First-principles data

Task: estimate the HSE06 result for monoclinic TiMo₂NbTe₄Se₄ in Pm, #6 (remark: doubtful: it includes the strain energy of another functional's geometry).
Answer: energy relative to the composition-weighted average of TiMo₂NbSe₈ and TiMo₂NbTe₈ in their Pmm2 forms 4.190 meV atom⁻¹

Task: estimate the N12 result for a neutral Cd vacancy (site 6 of 6) in Cd6SSeTe4 in P3m1 (36-atom cell) (remark: doubtful: the moment doesn't fit the electron count, so bands are partly filled on this k-mesh).
Answer: net spin magnetization integrated over the cell 1.078 μ_B and largest atomic spin magnetic moment 0.149 μ_B

Q: What does LDA give for MgZn3SeTe3 in Cm?
A: The effective mass of electrons is 0.10 m0.

Q: What does r2SCAN give for the orthorhombic TaVWSi₆(110) surface in Fmm2, #42 (slab thickness = 7.9 Å)?
A: The surface energy is 2.4 J m-2.

Task: estimate the PBEsol result for rhombohedral ZnInF₆ in R-3, #148.
Answer: DOS within ~0.2 eV of EF 0.952 states/eV per atom, Hill-averaged shear modulus GH 19.71 GPa, aggregate Young's modulus Y (VRH) 42.70 GPa, C11 36.82 GPa, C12 -9.16 GPa and C13 17.47 GPa

Task: estimate the PBEsol result for tetragonal Pd₄Se in P-42₁c, #114.
Answer: E_form -0.2 eV per atom

Task: estimate the HSE06 result for the rutile TiO₂(001) surface in P4₂/mnm, #136 (slab thickness = 7.4 Å).
Answer: electron affinity 3.5 eV
Experiment gives TiO2 (rutile, P42/mnm) an electron affinity of 3.9 eV (approximate).

Q: What does r2SCAN+SOC give for Ca substituting for Sr in Sr3Ta4O12 in Im-3 (1 in 6)?
A: The DOS within ~0.4 eV of EF is 0.169 states/eV per atom.

Q: What does LDA give for substitutional hafnium on the tin site (Hf_Sn) in chalcopyrite ZnSnAs₂ (1 in every 8 substituted) (remark: doubtful: it includes the strain energy of another functional's geometry)?
A: The substitutional energy is -0.2 eV.

Task: estimate the r2SCAN+D3(BJ) result for a neutral missing niobium atom (Va_Nb) (site 2 of 2) in orthorhombic Nb₂WVS₈ in Pmm2, #25 (periodic cell with 24 atoms).
Answer: largest atomic spin magnetic moment 0.618 μ_B

Q: What does HSE06 give for the (110) surface of Rb2Co2NiS4 in Fmmm (4.9 Å film) (remark: doubtful: it includes the strain energy of another functional's geometry)?
A: The surface energy is 0.6 J m-2.

Task: estimate the vdW-DF3-opt2 result for CoNbGe2 in P4/nmm.
Answer: DOS within ~0.2 eV of EF 0.551 states/eV per atom

Task: estimate the MACE-MPA-0+D3(BJ) (machine-learned potential) result for triclinic Y₄Al₃GaO₁₂ in P-1, #2.
Answer: E_form -3.4 eV per atom

Task: estimate the PBEsol result for Lu3Te2SeH3 in R32.
Answer: reciprocal of the direction-averaged inverse hole effective mass 0.147 m0, Hill-averaged shear modulus GH 64.29 GPa, aggregate Young's modulus Y (VRH) 153.7 GPa, highest Γ-point phonon frequency of the simulation cell 1069 cm⁻¹, energy relative to the composition-weighted average of LuTeH and LuSeH in their P-6m2 forms 23.96 meV atom⁻¹ and ν_VRH 0.195

Q: What does HSE12s give for the rhombohedral CsReCl₆(11-20) surface in R-3, #148 (slab thickness = 9.3 Å)?
A: The magnetic moment per atom is 0.2 μB per atom.

Q: What does vdW-DF-cx give for orthorhombic Ti₂FeIr₂PdZnGa in I2₁2₁2₁, #24?
A: The DOS within ~0.4 eV of EF is 0.382 states/eV per atom, the spin polarization around the Fermi energy is 7.82 % and the largest atomic spin magnetic moment is 0.497 μ_B.